Relaxed structures from a DFT study of F on O's site next to Si on Y's site in Y2O3 (Ia-3)

They can include metastable forms, forms that only their symmetry keeps from distorting, and reference structures, such as a clean host or a free molecule. Many lattices were held, and may come from another functional. Learned potentials proposed many of the starting structures, and made any amorphous part.

A supercell with the defect (1 F, 47 O, 1 Si and 31 Y atoms, charge -2), relaxed in r2SCAN:
80
Lattice="0 10.6089 0 0 0 -10.6089 -10.6089 0 0" pbc="T T T"
Y -2.598 2.328 -10.587
Y -5.278 5.37 -10.59
O -9.083 6.691 -9.561
O -1.536 9.214 -9.558
O -3.785 3.958 -9.547
O -6.823 1.419 -9.442
O -6.36 9.146 -9.284
O -1.107 1.443 -9.192
O -9.562 3.871 -9.209
O -4.216 6.833 -9.227
O -3.967 1.083 -9.117
O -6.651 4.266 -9.14
O -1.357 6.338 -9.14
O -9.251 9.571 -9.094
Y -5.293 2.658 -8.257
Y -0.004 7.945 -8.291
Y -2.35 0 -7.954
Y -8.307 5.289 -7.974
Y -2.966 5.315 -7.946
Y -7.623 10.599 -7.947
Y -10.606 2.628 -7.644
Y -5.321 7.967 -7.644
O -9.238 1.032 -6.843
O -1.372 4.244 -6.785
O -6.661 6.325 -6.828
O -3.97 9.558 -6.79
O -4.242 3.815 -6.668
O -9.589 6.74 -6.706
O -1.101 9.099 -6.713
O -6.338 1.486 -6.623
O -1.559 1.373 -6.37
O -9.09 3.916 -6.366
O -3.819 6.677 -6.353
O -6.801 9.201 -6.373
Y -10.601 0.01 -5.272
Y -8.026 2.289 -5.284
Y -2.66 2.976 -5.273
Y -10.598 5.258 -5.281
Y -5.303 5.281 -5.292
Y -7.988 7.592 -5.324
Y -2.648 8.292 -5.308
Y -5.335 10.571 -5.299
O -9.315 9.056 -4.535
O -3.867 1.363 -4.252
O -1.495 6.666 -4.288
O -9.812 1.767 -4.189
O -6.814 3.882 -4.237
O -1.095 3.825 -3.881
O -6.332 6.791 -3.938
O -4.272 9.105 -3.932
O -3.957 4.253 -3.795
O -9.217 6.295 -3.806
O -1.421 9.564 -3.813
O -6.76 0.9 -3.747
Y -10.571 7.997 -3.033
Y -5.366 2.594 -2.903
Y -2.992 0.005 -2.656
Y -7.579 5.32 -2.657
Y -2.313 5.292 -2.652
Y -10.562 2.591 -2.342
Y -5.322 7.986 -2.321
Si -7.526 0.559 -2.193
O -6.761 9.661 -1.63
O -1.335 1.001 -1.525
O -9.157 4.204 -1.527
O -3.949 6.387 -1.509
O -4.113 1.548 -1.377
O -6.246 3.969 -1.376
O -1.099 6.736 -1.411
O -9.803 8.821 -1.171
O -3.854 9.26 -1.062
O -1.448 3.909 -1.045
O -6.797 6.753 -1.047
F -9.637 1.791 -0.286
Y -5.386 0.157 -0.084
Y -7.801 2.995 -0.052
Y -10.564 5.302 -0.038
Y -2.642 7.622 -0.039
Y -8.018 8.328 -0.039
Y -0.061 10.479 -0.035

A supercell with the defect (1 F, 47 O, 1 Si and 31 Y atoms, charge -2), relaxed in HSE06:
80
Lattice="0 10.6089 0 0 0 -10.6089 -10.6089 0 0" pbc="T T T"
Y -2.597 2.325 -10.587
Y -5.282 5.369 -10.592
O -9.088 6.688 -9.562
O -1.536 9.214 -9.558
O -3.789 3.957 -9.547
O -6.818 1.418 -9.443
O -6.366 9.151 -9.278
O -1.108 1.443 -9.19
O -9.568 3.875 -9.204
O -4.223 6.83 -9.227
O -3.964 1.085 -9.117
O -6.655 4.261 -9.144
O -1.363 6.34 -9.137
O -9.252 9.566 -9.093
Y -5.294 2.656 -8.261
Y -0.006 7.943 -8.293
Y -2.345 0.002 -7.952
Y -8.313 5.286 -7.975
Y -2.975 5.315 -7.946
Y -7.621 10.601 -7.948
Y -0.001 2.629 -7.637
Y -5.323 7.968 -7.639
O -9.238 1.037 -6.841
O -1.379 4.247 -6.781
O -6.666 6.329 -6.828
O -3.966 9.557 -6.788
O -4.247 3.817 -6.669
O -9.587 6.734 -6.709
O -1.102 9.1 -6.715
O -6.341 1.483 -6.626
O -1.56 1.374 -6.369
O -9.097 3.917 -6.364
O -3.823 6.677 -6.354
O -6.798 9.204 -6.371
Y -10.6 0.01 -5.27
Y -8.03 2.291 -5.284
Y -2.665 2.982 -5.273
Y -10.603 5.264 -5.283
Y -5.306 5.282 -5.291
Y -7.992 7.59 -5.326
Y -2.647 8.294 -5.309
Y -5.329 10.573 -5.301
O -9.33 9.042 -4.543
O -1.495 6.67 -4.281
O -3.867 1.364 -4.249
O -9.811 1.768 -4.188
O -6.814 3.883 -4.235
O -1.097 3.832 -3.883
O -6.337 6.789 -3.938
O -4.267 9.105 -3.934
O -3.954 4.258 -3.801
O -9.218 6.299 -3.809
O -1.422 9.565 -3.815
O -6.74 0.907 -3.748
Y -10.572 7.998 -3.034
Y -5.367 2.592 -2.898
Y -2.993 0.005 -2.656
Y -7.581 5.321 -2.659
Y -2.31 5.294 -2.651
Y -10.569 2.597 -2.347
Y -5.317 7.984 -2.321
Si -7.509 0.554 -2.197
O -6.741 9.659 -1.621
O -1.334 1.005 -1.525
O -9.16 4.204 -1.525
O -3.948 6.385 -1.503
O -4.108 1.548 -1.374
O -6.255 3.974 -1.375
O -1.102 6.73 -1.405
O -9.803 8.822 -1.169
O -3.851 9.257 -1.067
O -1.45 3.909 -1.046
O -6.794 6.758 -1.05
F -9.618 1.775 -0.3
Y -5.384 0.159 -0.085
Y -7.798 2.994 -0.055
Y -10.569 5.298 -0.034
Y -2.644 7.616 -0.036
Y -8.022 8.327 -0.037
Y -0.063 10.476 -0.033

A supercell with the defect (1 F, 47 O, 1 Si and 31 Y atoms, charge -2), relaxed in PBEsol:
80
Lattice="0 10.6089 0 0 0 -10.6089 -10.6089 0 0" pbc="T T T"
Y -2.602 2.322 -10.588
Y -5.281 5.366 -10.591
O -9.096 6.689 -9.559
O -1.53 9.212 -9.554
O -3.796 3.956 -9.544
O -6.813 1.418 -9.443
O -6.367 9.15 -9.274
O -1.108 1.443 -9.194
O -9.568 3.871 -9.206
O -4.22 6.824 -9.224
O -3.962 1.089 -9.12
O -6.658 4.261 -9.145
O -1.362 6.34 -9.138
O -9.252 9.567 -9.097
Y -5.293 2.658 -8.264
Y -0.006 7.946 -8.293
Y -2.343 0.004 -7.953
Y -8.317 5.287 -7.975
Y -2.978 5.315 -7.946
Y -7.617 10.6 -7.946
Y -0.003 2.63 -7.635
Y -5.323 7.967 -7.635
O -9.237 1.04 -6.835
O -1.379 4.247 -6.778
O -6.667 6.327 -6.824
O -3.965 9.557 -6.785
O -4.245 3.821 -6.669
O -9.587 6.735 -6.709
O -1.105 9.109 -6.714
O -6.34 1.481 -6.627
O -1.553 1.379 -6.373
O -9.103 3.916 -6.366
O -3.826 6.68 -6.354
O -6.793 9.202 -6.37
Y -10.601 0.014 -5.27
Y -8.027 2.293 -5.285
Y -2.664 2.986 -5.275
Y -10.603 5.265 -5.284
Y -5.305 5.285 -5.29
Y -7.99 7.585 -5.327
Y -2.648 8.3 -5.309
Y -5.327 10.576 -5.302
O -9.331 9.045 -4.549
O -1.489 6.673 -4.281
O -3.863 1.367 -4.248
O -9.796 1.757 -4.171
O -6.808 3.886 -4.234
O -1.096 3.832 -3.884
O -6.337 6.787 -3.934
O -4.266 9.111 -3.932
O -6.741 0.915 -3.755
O -3.952 4.259 -3.803
O -9.216 6.299 -3.814
O -1.42 9.565 -3.819
Y -10.572 7.999 -3.04
Y -5.363 2.595 -2.908
Y -2.996 0.004 -2.655
Y -7.578 5.319 -2.657
Y -2.308 5.298 -2.651
Y -10.574 2.602 -2.339
Y -5.315 7.983 -2.316
Si -7.527 0.553 -2.196
O -6.741 9.65 -1.617
O -1.339 1.008 -1.518
O -9.163 4.203 -1.519
O -3.946 6.385 -1.499
O -4.117 1.538 -1.375
O -6.257 3.967 -1.377
O -1.102 6.736 -1.404
O -9.793 8.83 -1.177
O -3.848 9.254 -1.067
O -1.452 3.911 -1.048
O -6.791 6.751 -1.047
F -9.616 1.77 -0.311
Y -5.383 0.154 -0.081
Y -7.8 2.999 -0.051
Y -10.571 5.3 -0.032
Y -2.645 7.614 -0.034
Y -8.019 8.327 -0.035
Y -0.066 10.474 -0.033

A supercell with the defect (1 F, 47 O, 1 Si and 31 Y atoms, charge -2), relaxed in RPBE:
80
Lattice="0 10.6089 0 0 0 -10.6089 -10.6089 0 0" pbc="T T T"
Y -2.602 2.329 -10.589
Y -5.277 5.371 -10.59
O -3.78 3.959 -9.553
O -9.079 6.686 -9.567
O -1.547 9.214 -9.558
O -6.829 1.416 -9.447
O -6.353 9.14 -9.29
O -1.114 1.452 -9.192
O -9.571 3.868 -9.209
O -4.219 6.838 -9.23
O -3.974 1.074 -9.115
O -6.649 4.268 -9.137
O -1.354 6.33 -9.133
O -9.257 9.569 -9.088
Y -5.292 2.655 -8.258
Y -0.005 7.942 -8.288
Y -2.353 0.003 -7.952
Y -8.308 5.288 -7.976
Y -7.624 10.597 -7.951
Y -2.965 5.314 -7.945
Y 0 2.628 -7.648
Y -5.322 7.966 -7.647
O -9.242 1.03 -6.852
O -1.37 4.249 -6.788
O -6.658 6.321 -6.836
O -3.973 9.561 -6.796
O -4.246 3.807 -6.665
O -9.591 6.75 -6.7
O -1.095 9.093 -6.709
O -6.332 1.492 -6.624
O -1.566 1.368 -6.361
O -9.085 3.921 -6.363
O -6.808 9.203 -6.373
O -3.812 6.674 -6.35
Y -10.593 0.008 -5.269
Y -8.024 2.292 -5.29
Y -2.661 2.975 -5.271
Y -10.597 5.258 -5.279
Y -5.302 5.282 -5.292
Y -7.987 7.596 -5.321
Y -2.646 8.29 -5.308
Y -5.335 10.569 -5.302
O -9.285 9.079 -4.512
O -3.862 1.358 -4.259
O -1.498 6.663 -4.291
O -9.802 1.76 -4.183
O -6.82 3.888 -4.246
O -1.087 3.815 -3.88
O -6.329 6.8 -3.941
O -4.273 9.096 -3.935
O -6.768 0.899 -3.759
O -3.957 4.259 -3.789
O -9.219 6.296 -3.798
O -1.414 9.567 -3.808
Y -10.564 8.002 -3.034
Y -5.374 2.586 -2.909
Y -2.993 0.003 -2.659
Y -7.578 5.32 -2.66
Y -2.311 5.291 -2.651
Y -10.553 2.582 -2.344
Y -5.325 7.988 -2.32
Si -7.562 0.571 -2.198
O -6.775 9.658 -1.638
O -1.331 0.995 -1.535
O -9.158 4.2 -1.535
O -3.951 6.384 -1.517
O -4.12 1.554 -1.38
O -6.236 3.964 -1.379
O -1.093 6.749 -1.409
O -9.789 8.836 -1.184
O -3.85 9.263 -1.059
O -1.455 3.912 -1.039
O -6.803 6.748 -1.042
F -9.605 1.754 -0.266
Y -5.397 0.161 -0.095
Y -7.787 2.994 -0.061
Y -10.564 5.299 -0.038
Y -2.645 7.62 -0.041
Y -8.016 8.327 -0.038
Y -0.071 10.465 -0.038
